First-principles data

When an In atom (bonded to 6 O; 3.72 Å from the defect) at interstitial H (charge -1; as H on metal; nearest metals Zn at 1.8 Å, In at 1.9 Å, Zn at 2.5 Å, In at 3.4 Å and Zn at 3.5 Å) in amorphous InGaZnO₄ quenched at 3 K/ps is calculated with HSE06 on r2SCAN geometries (remark: such values missed their lab check, which had only other elements; a learned potential made the glass; usually not the lowest form at this charge; includes a lasting rearrangement of the glass), the quadrupole coupling C_Q of ¹¹⁵In is -175 MHz.